First-principles data

[r2SCAN ΔSCF] alpha-quartz SiO2 [P3221], S on O's site next to interstitial Cu, charge +1, atom: S with 2 Si at 2.12 to 2.13 Å and 1 Cu at 2.13 Å, part of the defect (remark: such values missed their lab check, which had only other elements): S 2p core-level binding energy shift relative to substitutional S on the O site in charge state 0 = 1.62 eV, initial-state S 2p binding-energy shift with respect to the S_O defect with charge 0 = 1.80 eV, final-state relaxation contribution to the S 2p BE shift (reference: S on the O sublattice at charge 0) = -0.18 eV
[HISS] threefold-coordinated N with a dangling bond (bonded to three Ga) near the Al₂O₃/Al₀.₂₅Ga₀.₇₅N(0001) interface, 1.0 Å into the Al0.25Ga0.75N from interface 2, the N face, (000-1), of Al0.25Ga0.75N against Al2O3, total charge 0, reaction: N-H + H′2 → N-H′ + HH′ (remark: one path at one site in one model; not checked against measurements): E_rel of the initial state (ref. charge-neutral passivated site alone and free H₂) = 0.83 eV, relative energy of the final state (zero = neutral passivated site alone + H₂ gas) = 0.83 eV
[DFT (r2SCAN)] GaN, interstitial Mo atom, most stable geometry for each charge state (remark: not checked against measurements): trace of the relaxation volume tensor for q = +2, EF at the VBM = 18.9 Å³, trace of the relaxation volume tensor for q = +2, EF at the CBM = 30.4 Å³, dΔE_f/dε for (001) in-plane biaxial strain (positive in tension), q = +2, εF = 0 at the VBM = -449 meV/%, lowest slope of formation energy vs. tensile strain among defect orientations, uniaxial stress along [100], charge +2, Fermi level at the valence band maximum = -189 meV/%, strain coefficient of the formation energy (tension positive) for uniaxial loading along [100] with free lateral relaxation, most positive over orientations, charge +2, Fermi level at EV = -133 meV/%
[r2SCAN+rVV10] free-standing SnO₂(100) thin film (rutile, P42/mnm, 6 cation layers), double-sided adsorption, 2 NH₃ per side per (2×1) cell of 30 Å² (remark: not checked against measurements): CN_eff (cation layer 1 from the surface, two-face average) = 5.9, CN_eff (cation layer 2 from the surface, two-face average) = 6.0, CN_eff (cation layer 3 from the surface, two-face average) = 6.0
[r2SCAN+rVV10 on rescaled rev-vdW-DF2 geometries] Mo in place of one Co atom 0.1 Å below the Co/Si-terminated CoSi(100) surface (remark: the same calculation in rev-vdW-DF2 missed its lab check on pure metals; the slab may have a lower magnetic state; the clean slab may be magnetic): substitution energy of Mo for Co relative to solid Mo and ferromagnetic bulk Co = 1.06 eV
[ωB97M-V/SMD//B3LYP-D4] Si(OH)₃(CH₃) + HF reaction yielding SiF(OH)₂(CH₃) + H₂O in water, pure water as a continuum only, non-dissociated solutes at 1 mol/L (remark: checked against only a few measurements; the continuum hydrates HF too weakly): G(products) − G(reactants) at 25 °C = -39.5 kJ mol⁻¹, change in electronic energy on reaction = -47.2 kJ mol⁻¹
[PBE0-D3(BJ)//ωB97X-D3(BJ)] gas-phase ion-pair formation e⁻ + AuMe(PH3) → Au(PH3)⁺ + CH3⁻ + e⁻ (remark: not checked against measurements): minimum energy thermochemically required for the reaction at 0 K = 9.78 eV
[ωB97M-V//ωB97X-D3(BJ)] gas-phase dissociation CuCl(vtms)⁺ (rearranged) → CuCl + SiMe3(vinyl)⁺, vtms: vinyltrimethylsilane (remark: not checked against measurements; the double hybrid and the other functionals disagree): dissociation energy D_0 = 2.05 eV
[r2SCAN-D4/SMD//B3LYP-D4 with 12 explicit outer waters] aqueous complex formation ([Co(H₂O)₆]^2+ + C₃H₅NO₂S^2- = [Co(C₃H₅NO₂S)(H₂O)₃] + 3 H₂O), ligand, in any protonation state: L-cysteinate (remark: the same calculation in ωB97M-V/SMD missed its lab check; the method's mean absolute error on like measurements is 1.9 log units): base-10 logarithm of the binding constant K at 25 °C = 13.4
[harmonic transition-state theory on rev-vdW-DF2] cyclo[C(CH₂CH₃)(SiCl₂)CHCHCHCH]* → cyclo[C(CH₂CH₃)(SiCl)CHCHCHCH]* + Cl* on the Si-terminated (111) surface of NiSi₂ (remark: this method missed its lab check on barriers): log10(k1/s⁻¹), forward step, T = 200 °C = 5.0, log10(k1/s⁻¹), forward step, T = 300 °C = 6.3, log10(k1/s⁻¹), forward step, T = 400 °C = 7.3, log10 of the reverse rate constant in s⁻¹ at 300 °C, per site at unit coverages = 2.8
[a collision-limit estimate on PBE0-D3(BJ)] the gas-phase reaction Y(vinyl)Cl2 → YCl2 + vinyl (remark: not checked against measurements): log10(k∞,max/s⁻¹) at 200 °C = -18.0, log10(k∞,max/s⁻¹) at 300 °C = -11.6, log10(k∞,max/s⁻¹) at 400 °C = -7.2
[ωB97M-V//ωB97X-D3(BJ)] dissociative electron ionisation of an isolated NbO(NH₂) molecule into Nb(NH₂)⁺, atomic oxygen and 2 outgoing electrons (remark: not checked against measurements; unsure, as CCSD(T) disagrees): minimum energy thermochemically required for the reaction at 0 K = 13.65 eV